{"compound": "S at a subsurface interstitial site of the Co/Si-terminated CoSi₂(110) surface", "system": "1.2 S atoms/nm², lowest-energy site within 2.15 Å below the surface", "method": "rev-vdW-DF2", "remark": "metastable, as a structure with a displaced host atom lies over 1 eV lower", "frequency ν of the softest of the three localized S modes with the host held fixed [cm^-1]": 238, "middle of the three vibrational frequencies of S (host atoms fixed) [cm^-1]": 348, "S vibrational frequency (highest of three modes, frozen lattice) [cm^-1]": 362}
{"compound": "subsurface interstitial S under the W(100) surface", "system": "1.2 S atoms/nm², most stable site 2.15 to 4.3 Å deep", "method": "rev-vdW-DF2", "remark": "a host atom moved far off its site", "frequency ν of the softest of the three localized S modes with the host held fixed [cm^-1]": 318, "middle of the three vibrational frequencies of S (host atoms fixed) [cm^-1]": 320, "S vibrational frequency (highest of three modes, frozen lattice) [cm^-1]": 464}